Calculated properties

NiAs-type RhTe(10-10)/orthorhombic SrGd2O4(001); r2SCAN+rVV10; shortest distance across: 2.11 Å; interface dipole: 1.09 eV
β-(InxGa1−x)2O3 (x = 0.125)/β-AlxIn1−xGaO3 (x = 0.5), coherently strained to (010)-oriented β-Ga2O3; a dielectric-dependent hybrid with spin–orbit coupling (remark: this method failed a lab check: barrier for holes); hole barrier from the first layer into the second: -0.257 eV
tetragonal HfO2(100) covered by cubic In2O3(110); r2SCAN+rVV10 with HSE06 band edges; valence offset (film less substrate): -0.01 eV; conduction offset (film less substrate): -3.72 eV
Er3Si5 in contact with CdS(0001); r²SCAN; interface energy: -1.50 J/m²
tetragonal Ti5Se4(100)/cubic RuSi(110); r2SCAN+rVV10; shortest distance across: 2.39 Å; interface dipole: -1.84 eV
tetragonal CaMoO4(001) covered by trigonal CaMg2As2(0001); r2SCAN+rVV10 with HSE06 band edges; valence offset (film less substrate): 4.47 eV; conduction offset (film less substrate): 1.49 eV
orthorhombic FeP2(101)/cubic Ge(100); r2SCAN+rVV10; work of separation: 2.15 J/m²; shortest distance across: 2.41 Å; interface dipole: 0.10 eV
P-4m2 HgCdTe2(100) [zincblende (110)] on I-42m Zr3GeO8(101); r2SCAN+rVV10; work of separation: 0.63 J/m²; shortest distance across: 2.22 Å; interface dipole: 0.54 eV
P63/mmc InSe(0001) on I41/amd TaBO4(110); r2SCAN+rVV10 with HSE06 band edges; valence offset (film less substrate): 3.79 eV; conduction offset (film less substrate): -0.38 eV
antifluorite Be2C(111)/cubic InP(111)B; r2SCAN+rVV10; work of separation: 0.84 J/m²; shortest distance across: 1.92 Å; interface dipole: -1.72 eV
rhombohedral Ni3S2(10-11)/B2 TiRe(110); r2SCAN+rVV10; work of separation: 3.30 J/m²; shortest distance across: 2.27 Å; contact potential: -0.10 eV
cubic LaZn(100)/rhombohedral CuGaO2(01-12); r2SCAN+rVV10; shortest distance across: 2.12 Å; interface dipole: -1.15 eV
tetragonal AlGaAs2(100) [zincblende (110)] covered by cubic InP(110), lattice match 3; r2SCAN+rVV10 with HSE06 band edges (remark: this method missed its lab check); valence offset (film less substrate): -0.13 eV; conduction offset (film less substrate): -0.50 eV
Cd(0001) on top of B-terminated AlB2(10−14); r2SCAN+rVV10; work of separation: 1.33 J/m²; work of adhesion (at most twice the metal's surface energy): 0.92 J/m²; contact angle: 0 degrees; spacing: 1.96 Å
h-YInO3(11-20)/tetragonal CdGeAs2(100); r2SCAN+rVV10; work of separation: 0.88 J/m²; shortest distance across: 1.80 Å; interface dipole: -0.39 eV
film of amorphous B0.9Ti0.1O1.55 on GaP; dielectric-dependent PBE0 (remark: a learned potential made the glass; this method failed its lab check); calculated insulator gap: 8.672 eV